DFT results

r²SCAN predicts that the (-111) surface of La8OsV7O32 (lanthanum osmium vanadium oxide) (space group P1, no. 1) has a surface energy of 0.54 J/m2.

r²SCAN predicts that the intermetallic La27MgIr17(001) surface (space group P1, no. 1) has a surface energy of 0.75 J/m2.

r²SCAN predicts that the (001) surface of ThRu2Si2 (space group I4/mmm) has a surface energy of 1.65 J/m2.

r²SCAN gives the (110) surface of Cu8InGa7O16 (copper indium gallium oxide) (space group P1, no. 1) (remark: may be polar) a surface energy of 0.82 J/m2.

r²SCAN predicts that the intermetallic Mn2FeCo(210) surface (space group F-43m, no. 216) has a surface energy of 2.08 J/m2.

r²SCAN predicts that the Sc4AsS2(131) surface (space group Cmcm, no. 63) has a surface energy of 1.02 J/m2.

r²SCAN+U+rVV10 predicts that the (103) surface of Bi2NiO6 (bismuth nickel oxide) (space group P4_2/mnm, no. 136) has a surface energy of 1.27 J/m2.

r²SCAN predicts that the PtBe8Ge7As16(103) surface (space group I-4, no. 82) has a surface energy of 0.99 J/m2.

r²SCAN+rVV10 predicts that the intermetallic Hf3Sn(0001) surface (space group P6_3/mmc, no. 194) has a surface energy of 1.80 J/m2.

r²SCAN predicts that the orthorhombic CaFeO3(100) surface has a surface energy of 1.00 J/m2.

r²SCAN gives the intermetallic Sr2Zn2In(110) surface (space group C2/c, no. 15) a surface energy of 0.65 J/m2.

r²SCAN predicts that the pyrochlore-type La2Zr2O7(111) surface has a surface energy of 1.11 J/m2.

r²SCAN+rVV10 gives the (11-2) surface of Ti4CoN2 (space group C2/m) a surface energy of 1.89 J/m2.

r²SCAN gives the (0001) surface of LaPt2B (space group P6222) a surface energy of 1.33 J/m2.

r²SCAN gives the (10-10) surface of HfWN2 (hafnium tungsten nitride) (space group P-6m2, no. 187) a surface energy of 2.16 J/m2.

r²SCAN+rVV10 predicts that the (104) surface of LaIr2Ge2 (lanthanum iridium germanide) (space group P4/nmm, no. 129) has a surface energy of 1.72 J/m2.

r²SCAN gives the (101) surface of cadmium thiogallate (CdGa2S4) (remark: may be polar) a surface energy of 0.55 J/m2.

r²SCAN predicts that the (0001) surface of La2C (lanthanum carbide) (space group R-3m, no. 166) has a surface energy of 0.48 J/m2.

r²SCAN+rVV10 gives the (001) surface of Y5Bi4Te (space group I4/m) a surface energy of 0.65 J/m2.

r²SCAN gives the Au32TeS15(110) surface (space group P-43m, no. 215) a surface energy of 0.43 J/m2.

r²SCAN gives the (211) surface of Nb2CuSi2 (niobium copper silicide) (space group P4/mbm, no. 127) a surface energy of 1.76 J/m2.

r²SCAN gives the (120) surface of AgCd2GaS4 (space group Pmn21) a surface energy of 0.39 J/m2.

r²SCAN gives the (010) surface of Bi2Ga4O9 (space group Pbam) a surface energy of 0.79 J/m2.

r²SCAN+rVV10 predicts that the Ga4Sb3As(100) surface (space group P-43m, no. 215) has a surface energy of 0.86 J/m2.

r²SCAN gives the intermetallic Co3Ni8(010) surface (space group C2/m, no. 12) a surface energy of 2.55 J/m2.

GGA-PBEsol gives the intermetallic CaAcIn(10-13) surface (space group P6_3/mmc, no. 194) a surface energy of 0.88 J/m2.

LDA predicts that the intermetallic LaPd3Pt2(111) surface (space group Cmmm, no. 65) has a surface energy of 1.94 J/m2.

r²SCAN+rVV10 predicts that the (100) surface of TiCoBi (space group F-43m) (no spin) (remark: may be polar) has a surface energy of 2.21 J/m2.

r²SCAN+rVV10 gives the (0001) surface of D019 WIr3 (space group P63/mmc) a surface energy of 3.22 J/m2.

r²SCAN gives the intermetallic Zr11Os4(100) surface (space group Fm-3m, no. 225) a surface energy of 1.97 J/m2.

r²SCAN predicts that the (001) surface of Cs16Hg7ZnI8Br24 (space group Cm) has a surface energy of 0.07 J/m2.

r²SCAN+U+rVV10 predicts that the (01-1) surface of alpha-CuV2O6 (space group P-1) has a surface energy of 0.68 J/m2.